GGA-PBEsol predicts that PdAu₂In(100) (I-4m2) (film thickness 8.2 Å) has a work function of 4.7 eV.